Calculated properties

formula, case, method, remark, electron-impact ionisation rate coefficient for Maxwellian electrons at kT = 2 eV [m³/s], electron-impact ionisation rate coefficient for Maxwellian electrons at kT = 3 eV [m³/s], electron-impact ionisation rate coefficient for Maxwellian electrons at kT = 5 eV [m³/s], electron-impact ionisation rate coefficient for Maxwellian electrons at kT = 10 eV [m³/s]
gaseous NbF2Cl, name: chlorodifluoroniobium, binary-encounter-Bethe (BEB) theory on Hartree-Fock orbitals with an ωB97M-V threshold, not checked against measurements; Hartree-Fock's electronic state may differ from DFT's, 1.9e-16, 1.5e-15, 1e-14, 5.5e-14